{"compound": "bilayer of H-WSeTe (Se-W-Te from the bottom) on H-WSeTe (Te-W-Se from the bottom) midway between AbA BaB and AbA CbC stacking", "system": "stacking notation starts at the bottom, capitals mark anions", "method": "rev-vdW-DF2", "remark": "not checked against measurements; sensitive to the choice of valence shells", "total energy referenced to the AbA BaB-stacked structure [meV per unit cell]": 22.86, "spacing of the atomic planes bounding the van der Waals gap [Å]": 3.253}